Calculated properties

formula & symmetry & method & average effective mass of holes [m_0] \\
\hline
Ba2Cd(BO3)2 & C2/m & r2SCAN, averaged at 300 K & 1.78 \\
PbCaBr4 & P21/c & r2SCAN, averaged at 300 K & 0.90 \\
La2PbSe4 & I-42d & r2SCAN+rVV10, averaged at 300 K & 1.58 \\
AuAgBr2 & Pccm & r2SCAN, averaged at 300 K & 0.48 \\